DFT results

GGA-PBEsol gives arsenic substituting for sulfur in RbAuHgS<sub>2</sub> (rubidium gold mercury sulfide) (P-1) (1 in 12) a unit-cell edge length a of 5.729 Å, a lattice constant b of 6.878 Å, a unit cell dimension c of 7.329 Å, a ⟨d<sub>NN</sub>⟩ at the dopant site of 2.402 Å and a volume change per atom of 0.721 %.
r²SCAN gives silver substituting for nickel in Cu3Au-type PtNi<sub>3</sub> (1 in 24) a unit-cell edge length a of 3.644 Å, an average distance from the dopant site to its 12 nearest neighbors of 2.647 Å and a volume change per atom of 1.736 %.
HSE06@PBE predicts that Li3SbS3 (R-3) has a calculated largest E<sub>g</sub> near the Fermi energy of 2.679 eV and a calculated E<sub>LUMO</sub> − E<sub>HOMO</sub> of 2.679 eV.
r²SCAN gives intermetallic HfIrRhSn (I-4m2) (remark: doubtful: the average over energy may be far from the value at the Fermi level itself, and can even change the other way) an electronic DOS in a window of about ±0.4 eV centered on the Fermi energy of 0.431 states/eV per atom.
HSE gives a neutral Al-on-Sb antisite (next to 1 Al and 3 Ga) in Ga5AlAs3Sb3 (P3m1) (48-atom cell) a calculated E<sub>LUMO</sub> − E<sub>HOMO</sub> of 0.000 eV.
HSE gives the intermetallic Pd<sub>3</sub>Ag<sub>4</sub>(010) surface (Immm) (7.9 Å film) a calculated energy band gap of 0.00 eV.
r²SCAN gives chlorine substituting for nitrogen in TaMoN (tantalum molybdenum nitride) (P4/nmm) (1 in 8) a unit-cell edge length a of 3.119 Å, a unit cell dimension c of 7.896 Å, an average distance from the dopant site to its 6 nearest neighbors of 2.413 Å and a volume change per atom of 3.803 %.
GGA-PBEsol gives bismuth substituting for arsenic in cadmium diarsenide (CdAs<sub>2</sub>) (I4<sub>1</sub>22) (1 in 16) a substitutional energy of 0.39 eV.